DFT results

| crystal | space group | system | theory | remark | result |
|---|---|---|---|---|---|
| monoclinic RbSb5S8 | Cm | - | HSE06 with spin-orbit coupling where it matters, averaged at 300 K, over all directions | - | HSE06 mean hole effective mass mh* 1.23 mₑ |
| monoclinic Ag2MgMnO4 | P2/m | - | Boltzmann equation in r2SCAN | without scattering by spins | lattice thermal conductivity anisotropy κ_max/κ_min at 300 K (r2SCAN) 1.98; r2SCAN phonon thermal conductivity κph in the direction of poorest heat conduction at 300 K 15.64 W/m·K; lattice thermal conductivity (κxx + κyy + κzz)/3 at 300 K (r2SCAN, BTE) 25.00 W/m·K |
| cubic barium titanium oxide | Pm-3m | (211) face | r²SCAN | - | surface formation energy 0.93 J m-2 |
| Ag2MgGeTe4 | I-4 | ion: Ag, by: vacancy, directions: 1 | a learned potential (on structures that it relaxed and DFT didn't) | - | MLIP migration energy for vacancy-mediated Ag diffusion along the most favorable pathway 0.57 eV |
| trigonal Fe5Si | P-3m1 | (10-14) face | r²SCAN | - | electron work function 4.12 eV |
| bismite (bismuth trioxide) | - | - | the Bethe-Salpeter equation (on r2SCAN's bands) | - | BSE binding energy of the lowest singlet exciton 0.257 eV; energy of the first bright exciton relative to the lowest singlet exciton 0.000 meV; E(first non-dark singlet) − E(S1) 0.000 meV |
| Sc2BiSe | R-3m | (10-14) surface | r2SCAN+rVV10 | - | electron work function 3.59 eV |
| Hf3Te | I-4 | - | r²SCAN | - | cell volume per atom 22.0 A^3/atom |
| cubic MgCd3S4 | P-43m | - | r2SCAN+rVV10 | - | calculated lowest direct bandgap 2.09 eV |
| rhombohedral Bi3ScS6 | R-3 | (10-10) face | r2SCAN+rVV10 | - | surface formation energy 0.48 J m-2 |
| orthorhombic Ca7SnN6 | Ibam | - | HSE | - | m*_DOS,h (HSE06) 6.15 mₑ; Nv*K* for holes (HSE06) 2.7; mh* in the lightest direction (HSE06) 2.10 mₑ; HSE06 hole effective mass along the heaviest direction 14.49 mₑ; smallest HSE06 direct gap between the top two valence bands near the band edge 0.00 eV; assured HSE06 complexity factor for holes 2.7 |
| Na2In2GeS6 | Cc | - | r2SCAN+rVV10 | - | bulk modulus B 25 GPa |
| orthorhombic AgCu2PS4 | Pmn21 | - | r²SCAN | - | ΔHf -0.34 eV atom⁻¹ |
| hexagonal Li5Ni3N3 | P-62m | - | r2SCAN, from the optical spectrum | - | Drude plasma frequency 5.11 eV |
| Pr3AsSe2 | Immm | (010) surface | r²SCAN | - | surface formation energy 0.60 J m-2 |
| triclinic Au4Mo5O17 | P-1 | - | HSE | - | magnetization M 0.00 Bohr magnetons per atom |